Crystal	Symmetry	Case	Method	Remark	Result
Cu2CeLa3O8	Amm2	-	PBEsol	doubtful: the average over energy may be far from the value at the Fermi level itself, and can even change the other way	DOS near E_F (about ±0.4 eV) 0.822 states/eV per atom
MnFe2	C2/m	ε_[010] = -1.5%, uniaxial	HSE06	-	DOS near E_F (about ±0.4 eV) 0.374 states/eV per atom; max. atomic spin moment m_s 3.400 μ_B
MoRuCoAl9	R3	-	r2SCAN	-	DOS near E_F (about ±0.4 eV) 0.311 states/eV per atom; near-E_F spin polarization -41.96 %; max. atomic spin moment m_s 1.322 μ_B
SnAuBa	Pnma	-	SG4	-	DOS near E_F (about ±0.4 eV) 0.567 states/eV per atom; relative energy E_rel (reference: P-6m2 structure) -23.28 meV per atom
Ni2PdCu3Fe6	P4/mmm	-0.75% (001) biaxial strain	PBEsol	-	DOS near E_F (about ±0.4 eV) 0.820 states/eV per atom; near-E_F spin polarization -46.65 %; max. atomic spin moment m_s 2.699 μ_B; strain energy E_s 1.126 meV per atom; ⟨σ_∥⟩ (tension positive) -1.908 GPa
ZrHf5Se8	P1	-	r2SCAN	-	DOS near E_F (about ±0.4 eV) 0.444 states/eV per atom
CdZnPd4Mg6Si4	Cm	-	SG4	-	DOS near E_F (about ±0.4 eV) 0.276 states/eV per atom
MnLaNP	P4/nmm	NSP calculation	r2SCAN	-	DOS near E_F (about ±0.4 eV) 0.576 states/eV per atom; total energy relative to the ferromagnetically initialized calculation 379.7 meV per Mn atom
Al3Ag3Y3SrBa2	Imm2	constrained to the Ba2SrY3Ag3In3 lattice	HSE12	-	DOS near E_F (about ±0.4 eV) 0.551 states/eV per atom
Co6ZrGe4Si2	P-6m2	-	SCAN	-	DOS near E_F (about ±0.4 eV) 0.531 states/eV per atom
Rh6NbHf3Y2	I4mm	-	v2-sregTM	-	DOS near E_F (about ±0.4 eV) 0.804 states/eV per atom
HfZrMo6N8	Fmmm	-	r2SCAN	-	DOS near E_F (about ±0.4 eV) 0.521 states/eV per atom
Au2InPd7Sn2	Cm	-	HSE03+SOC	-	DOS near E_F (about ±0.4 eV) 0.339 states/eV per atom
Ni4YB	P6/mmm	-	PBEsol	-	DOS near E_F (about ±0.4 eV) 0.579 states/eV per atom
AlFe2Ge	Fmm2	ferromagnetic configuration	PBEsol	-	DOS near E_F (about ±0.4 eV) 0.898 states/eV per atom; max. atomic spin moment m_s 0.083 μ_B
Cu4Cd3SnBi4	P-43m	-	rSCAN	-	DOS near E_F (about ±0.4 eV) 0.341 states/eV per atom